Formula & System & Theory & Remark & Result \\
\hline
beta-gallium sesquioxide & oxygen divacancy (V$_\text{O}$–V$_\text{O}$), charge +1, spin 1/2, on the O site with 3 Ga at a mean 1.91 Å and the O site with 3 Ga at a mean 1.87 Å, about C1 symmetry, nucleus: Ga with 2 O at 1.90 to 1.92 Å and 1 Ga at 2.56 Å, with the most spin & PBEsol on HSE06 geometries & this charge is never the stable one; the sign means little, as η is near 1 & ⁶⁹Ga quadrupolar coupling constant C$_Q$ 44.9 MHz \\
one Cl atom on free-standing monolayer h-BN with a single B vacancy whose 3 rim atoms are replaced by O & - & HSE06-D3(BJ) on r²SCAN+rVV10 geometries & barely checked against measurements & binding energy E$_b$ at the lowest-energy site (with respect to the isolated atom, positive for binding) 0.50 eV; deepest-site binding energy relative to ½ Cl$_2$ (negative if favourable) 0.82 eV; energy relative to an adatom on the pristine sheet, at its deepest site 0.00 eV \\
conversion of Ru(acac)2(CO)$_2$* to co-adsorbed Ru(CH$_3$C(O)CHC(CH$_2$)O)(acac)(CO)$_2$* and H* on Ru(0001) covered beforehand with 5.7 NH per nm² & 1.59 nm² cell, acac: acetylacetonate & r²SCAN+rVV10//rev-vdW-DF2 & the same calculation in rev-vdW-DF2 missed its lab check on clean surfaces' barriers & energy barrier for the surface reaction from the adsorbed initial state 0.10 eV; transition-state destabilization relative to the clean surface, both energies referenced to the gas (positive = less stable) 0.79 eV \\
Si$_{0.5}$Ge$_{0.5}$(100) bearing OH at the Si end and H at the Ge end of each dimer, zigzagging along the dimer row & band of the Ge-H stretch of GeH bonded to Ge and two Si (one mode per cell) at the reacting site after the step O-H* + Hf(NMe2)4 → O-Hf(NMe2)3* + HNMe2, cell area 1.2 nm² & DFT-PBEsol & one random arrangement of the alloy; the product may have lower forms & average length of the stretching bonds 1.557 Å \\